MnS6Ti2 (P-3m1) | HSE06 | calculated minimum direct band gap 1.10 eV
EuGdLiSe3 (C2/m) | HSE06 | calculated minimum direct band gap 0.97 eV
LaPrNd2O4Se3 (Amm2) | HSE06 (remark: 4f levels left out) | calculated minimum direct band gap 2.23 eV
Cs3Np2Se6U (C2/m) | HSE06 | calculated minimum direct band gap 0.98 eV
O4PtS (I222) | HSE06 | calculated minimum direct band gap 3.76 eV | calculated band gap with SOC 3.43 eV | calculated lowest direct energy gap with spin–orbit effects 3.56 eV
F6KNaPb (P-31c) | HSE06 | calculated minimum direct band gap 5.84 eV | calculated band gap with SOC 5.84 eV | calculated lowest direct energy gap with spin–orbit effects 5.84 eV
F6GeZr (Fm-3m) | HSE06 | calculated minimum direct band gap 5.87 eV | calculated band gap with SOC 5.84 eV
KNiFe(PO4)2 (P21/c) | HSE06 | calculated minimum direct band gap 3.67 eV